Simulation summary

zinc at the Σ13 (31-40)[0001] symmetric tilt boundary of hexagonal close-packed Ru, Γ = 1/0.83 atoms/nm²
functional: DFT (r2SCAN)
remark: not checked against measurements; the host has moments that may be an artifact
solute segregation energy at the as-cleaved fracture surface, no redistribution to more stable sites, relative to a substitutional site in bulk Ru (negative means attraction to the surface): -1.72 eV

bare W(110) surface, reaction MoCl5 → MoCl5* (between the inhibitors) at a full inhibitor layer of C6H6 (bound by C6H6 → C6H5* + ½ H2; 2.7 per nm²), 1.48 nm² supercell
functional: rev-vdW-DF2//r²SCAN+rVV10
remark: not checked against measurements; the adsorbed precursor is ionized, so this holds only at about one per cell; the inhibitors move aside, over an unknown barrier; the top may be a constrained point on the way into the layer
activation energy Ea referenced to the adsorbed state: 1.31 eV

the gas-phase ion-pair formation e⁻ + BH2(OMe) → BH2⁺ + OCH3⁻ + e⁻
functional: B2GP-PLYP-D3(BJ)//ωB97X-D3(BJ)
remark: not checked against measurements
reaction threshold energy from thermochemistry at 0 K: 12.66 eV

the transition state in the aqueous cleavage of the Sc-N bond of Sc(OH)2(H2O)-NHSc(OH)2(H2O) (a cluster model of ScN) by acid hydrolysis with H3O⁺, 3 further explicit waters, etchant at 1 mol/L, hydrolysis; at this point: Sc-N breaks and H transfer
functional: ωB97M-V/SMD//B3LYP-D4
Wiberg bond index (WBI) for the Sc-N bond to the departing group: 0.12
intrinsic atomic orbital partial charge on the central scandium atom: 1.39 e
intrinsic atomic orbital (IAO) charge of the departing nitrogen: -1.03 e

amorphous SiO2 surface with an OH density of 4.1 nm⁻², reaction O-H* + Hf(NMe2)4 → O-Hf(NMe2)3* + HNMe2 (Hf(NMe2)4 = tetrakis(dimethylamido)hafnium) at a full inhibitor layer of 2,2,6,6-tetramethyl-3,5-heptanedione (enol) (bound by Hthd + OH* → C11H19O2* + H2O; 1.4 per nm²), less one molecule per cell,, 1.45 nm² supercell
functional: optB88-vdW//r²SCAN+rVV10
remark: not checked against measurements; from a constrained structure, not a true saddle; one patch of a glass that a learned potential made; the slab has a lower form
ETS relative to the separated reactants: -1.32 eV
activation energy Ea referenced to the adsorbed state: 0.11 eV

cyclic CH2CH2CH2CH2CHCH adsorbed on the Mo(110) surface
functional: r²SCAN+rVV10//rev-vdW-DF2
remark: the same calculation in rev-vdW-DF2 missed its lab check
energy of adsorption (negative = exothermic): -2.01 eV
formation energy relative to CH4(g) and H2(g): 3.90 eV

amorphous Si3N4 with 4.3 NH2 and 4.3 NH per nm², bis(cyclopentadienyl)dimethylhafnium adsorbed on a full inhibitor layer of acetic acid (bound by AcOH + NH2* → C2H3O2* + NH3; 4.3 per nm²), 1.16 nm² cell, gas at 10 Pa
functional: transition-state theory on r²SCAN+rVV10
remark: not checked against measurements; one patch of a glass that a learned potential made; the slab has a lower form; with estimated vibrations
base-10 logarithm of the equilibrium fractional coverage of the intact adsorbate at 250 °C, without reactions: -6.5

amorphous HfO2 surface with an OH density of 6.7 nm⁻², reaction O-H* + RuO4 → O-RuO3(OH)*, 1.19 nm² supercell
functional: HSE06-D3(BJ)//r²SCAN+rVV10
remark: not checked against measurements; one patch of a glass that a learned potential made
energy of the adsorbed products relative to the separated reactants: 0.31 eV

rutile MgF2 (P42/mnm), interstitial Cl, with the pure elements as reservoirs
functional: hybrid DFT (HSE06)
remark: a lower state may be missing; not checked against measurements
formation energy (EF = Eg/2): 3.65 eV
defect charge state q (EF at midgap): -1 e
formation energy in the +1 charge state with the Fermi level at the valence band maximum: 1.69 eV
formation energy in the -1 charge state with the Fermi level at the valence band maximum: 8.39 eV

bare (110) face of RuAl, C atom (bonded to H and 2 C, and to 2 Ru and Al of the surface; one of 3 alike) of intact adsorbed NiCp2, θ = 1.00 nm⁻²
functional: r²SCAN+rVV10
remark: partly dissociated, with a bond stretched by over 18%
perpendicular height above the outermost heavy atom of the adsorbate-free substrate: 1.8 Å

ZrSiO4 (I41/amd), vacancy of O, charge -1, spin 1/2, about Cs symmetry, nucleus: Zr with 7 O at 2.11 to 2.29 Å, 3.56 Å from the atom with the most spin
functional: PBEsol on HSE06 geometries
remark: not checked against measurements
quadrupole interaction constant eQV_zz/h for zirconium-91: -35.6 MHz

amorphous InGaZnO4 (cooled at 270 K/ps), In atom (neighbours O at 2.10, 2.17, 2.20, 2.23, 2.24 and 2.32 Å; nearest metal Zn at 2.96 Å; 2.81 Å from the defect) at interstitial H (charge +1; as a hydroxyl; nearest metals Zn at 2.4 Å, Zn at 2.5 Å, Ga at 2.6 Å, In at 2.8 Å and Zn at 2.8 Å)
functional: HSE06 ΔSCF on r²SCAN geometries
remark: not checked against measurements; a learned potential made the glass; includes a lasting rearrangement of the glass; without the cell's charged background, about 0.2 eV higher per unit of positive charge
In 3d core-level shift (CLS) from the mean In binding energy in the pristine film: 0.14 eV

wurtzite GaN (P63mc), Ga monovacancy neighboring an Al dopant on a Ga site, charge -2, spin 1/2, about C1 symmetry, nucleus: Ga with 4 N at 1.92 to 1.96 Å, 1.92 Å from the atom with the most spin
functional: PBEsol on HSE06 geometries
e²qQ/h for ⁶⁹Ga: 13.5 MHz
Voronoi spin population of the atom: -0.002 electrons

4H-SiC (P63mc), Co on Si's site, in its lowest form at each charge
functional: hybrid DFT (HSE06)
remark: the spin is unsure; not checked against measurements
acceptor ionization energy (0/-): 1.29 eV
pressure coefficient of ε(0/-1) − EV: 14 meV/GPa
pressure coefficient of the energy separation from the (0/-1) level up to the CBM: -12 meV/GPa

the gas-phase dissociative electron attachment e⁻ + HfMeCl3 → HfCl3 + CH3⁻
functional: B2GP-PLYP-D3(BJ)//ωB97X-D3(BJ)
remark: not checked against measurements
reaction threshold energy from thermochemistry at 0 K: 3.40 eV

ZrO2 (P42/nmc), interstitial Ru
functional: DD-RSH-CAM
remark: a lower state may be missing; this method missed its lab check on levels
0–0 transition energy for electron capture starting from charge state +3: 3.90 eV
reorganization energy for electron capture by the q = +3 defect: 1.00 eV
average phonon energy for electron capture in charge state +3: 69 meV
lower bound on the HR factor for electron capture at charge +3: 14.5
classical barrier height Eb for radiationless electron capture at defect charge +3: 2.10 eV
PL band maximum ħω_max for radiative capture of a CBM electron in charge state +3: 2.90 eV

polar orthorhombic (Pca21) Hf0.5Zr0.5O2 with Ga on 6.25% of the cation sites and compensating vacancies on 1.56% of the O sites, coherent with the (111) plane of the polar phase at +3% biaxial strain, in its own most stable orientation, one SQS supercell (Hf15Zr15Ga2O63)
functional: DFT (PBEsol)
remark: not checked against measurements; the best-oriented polar phase is strongly distorted
ΔE relative to the m-phase film: 45.3 meV per formula unit

clean (101)-oriented anatase-type TiO2 surface, surface Ti atom (bonded to 5 O, and to O of the adsorbate; 0.7 Å below the adsorbate-free surface's top heavy atom) beside intact adsorbed HCOOH, θ = 0.86 nm⁻²
functional: PBEsol ΔSCF on r²SCAN+rVV10 geometries
remark: its calibration, in a metal, may not carry over; less sure for a transition metal in a compound
Ti 2p3/2 XPS binding energy referred to the vacuum level of the surface before adsorption and calibrated to a single measured peak: 463.11 eV

gas-phase EI fragmentation pathway GeI2 + e⁻ → GeI + I⁺ + 2e⁻
functional: r²SCAN-D4//ωB97X-D3(BJ)
remark: not checked against measurements
reaction threshold energy from thermochemistry at 0 K: 13.11 eV

AlH* dissociation to Al* and H* on Al-terminated Al3Ti(110)
functional: harmonic transition-state theory on optB88-vdW//rev-vdW-DF2
remark: the same calculation in rev-vdW-DF2 missed its lab check on barriers
log10(kf/s⁻¹) at 200 °C: 6.4
log10(kf/s⁻¹) at 300 °C: 7.5
log10(kf/s⁻¹) at 400 °C: 8.3
log10 kb (s⁻¹ per site, unit coverages) at 300 °C: 8.6

missing O atom near the interface of a Si4O5N2 film on Si(001), 4.7 Å into the amorphous Si4O5N2 from interface 1, total charge 0, reaction: among the atoms of Si-Si + H2, a step that breaks H-H and forms Si-H and Si-H
functional: HISS
remark: one path at one site in one model; may include a change elsewhere in the stack; not checked against measurements
formation energy of the initial state from the neutral site and gas-phase H2: 0.14 eV
final-state energy on the reaction path, measured from the unreacted neutral site and isolated H2: -2.93 eV

a Ge dangling bond (backed by two Si and one Ge) near the interface of SiO2 on relaxed Si0.5Ge0.5(001), 0.9 Å into the Si0.5Ge0.5 from interface 1, total charge 0, reaction: Ge• + H2 → Ge-H + H
functional: RPBE + transition-state theory with a kT/h prefactor
remark: one path at one site in one model; the released atom ends up bonded, not free; the same calculation in HSE06 missed its lab check
log10 of the forward rate constant (s⁻¹) from the ZPE-corrected barrier at 125 °C: -5.7
log10 of the forward rate constant (s⁻¹) from the ZPE-corrected barrier at 400 °C: 2.2
log10 of the backward rate constant in s⁻¹, including ZPE correction, at 125 °C: 0.0
log10 of the backward rate constant in s⁻¹, including ZPE correction, at 400 °C: 5.5

gaseous MgBr2, name: magnesium dibromide
functional: r²SCAN-D4//ωB97X-D3(BJ)
remark: not checked against measurements
adiabatic ionization potential: 10.18 eV
vertical first electron affinity: 0.61 eV
adiabatic electron affinity Eea: 1.26 eV
vertical detachment energy (VDE) of the anion: 1.98 eV

a single Ir adatom on Cu(100) under 1.5% of biaxial tension
functional: RPBE
remark: the same calculation in r2SCAN+rVV10 missed its lab check on metal adatoms
E_ads (vs. isolated atom, negative = bound): -4.350 eV

amorphous phase of In-Ga-Zn-O with 5:1:3 cation stoichiometry, O atom (bonded to 3 In and 1 Ga; 2.50 Å from the defect) at interstitial H (charge -1; as H on metal; nearest metals In at 1.9 Å, In at 2.1 Å, Ga at 2.2 Å, Zn at 3.0 Å and Zn at 3.1 Å)
functional: LAK on r²SCAN geometries
remark: such values missed their lab check; a learned potential made the glass; usually not the lowest form at this charge
oxygen-17 quadrupolar coupling C_Q: 2.22 MHz

amorphous phase of In-Ga-Zn-O with 1:2:1 cation stoichiometry, In atom (bonded to 5 O; 3.45 Å from the defect) at an O vacancy holding one H (charge +1; as H on metal; the missing O was bonded to 1 In, 2 Ga and 1 Zn; nearest metals Zn at 1.9 Å, In at 2.0 Å, Ga at 2.4 Å, Ga at 2.9 Å and Ga at 3.2 Å)
functional: LAK on r²SCAN geometries
remark: such values missed their lab check, which had only other elements; a learned potential made the glass; includes a lasting rearrangement of the glass
¹¹⁵In NQCC (C_Q): 262 MHz

the gas-phase protolysis TaF5 + HCl → TaClF4 + HF
functional: CCSD(T)//ωB97X-D3(BJ)
remark: the same calculation in ωB97M-V missed its lab check on transition metals' reaction enthalpies
ΔrH(298 K): 31.4 kJ/mol

(-111) surface of β-ZrF4, reaction Zr(acac)2* + F* + Sn(acac)2(g) → Zr(acac)3* + SnF(acac)(g) at a top Zr atom (originally bonded to 6 F), 1.80 nm² surface cell
functional: rev-vdW-DF2//r²SCAN+rVV10
remark: not checked against measurements
reaction energy of the ligand's uptake: -0.10 eV

gaseous Ti(NMe2)2(OH), name: bis(dimethylamido)(hydroxo)titanium
functional: ωB97X-D3(BJ)
Hirshfeld charge q(Ti): 0.49 e
net charge on each dimethylamido ligand from Hirshfeld population analysis: -0.13 e
sum of Hirshfeld atomic charges over the OH ligand: -0.23 e
integrated spin density on the Ti atom (Hirshfeld partitioning): 0.99
spin population per NMe2 group (Hirshfeld): 0.00
integrated spin density on the OH ligand (Hirshfeld partitioning): 0.01

Σ5 (001) twist grain boundary in CsCl-type IrAl
functional: PBEsol + Landauer transport
remark: the same calculation in r2SCAN missed its lab check on pure metals' clean boundaries; a lower structure may exist
area-normalized resistance: 12.4 fΩ m²
mean electron reflectance: 81.0 %
area-normalised Landauer conductance, G/A: 0.06532 ×10¹⁵ S/m²

otherwise H-covered Si(001)-2×1 with rebonded SB steps, reaction SiH4(g) → SiH3* + H* (dissociative adsorption) at the two atoms of the upper terrace's last dimer (bare Si and bare Si), 4.73 nm² cell
functional: r²SCAN+rVV10
remark: not checked against measurements
reactant adsorption energy (negative if bound): -0.23 eV
energy change on going from the separated reactants to the product: -2.25 eV

the gas-phase dissociative ionization e⁻ + SiCl2(AsH3) → SiCl(AsH3) + Cl⁺ + 2 e⁻
functional: r²SCAN-D4//ωB97X-D3(BJ)
remark: not checked against measurements
reaction threshold energy from thermochemistry at 0 K: 17.15 eV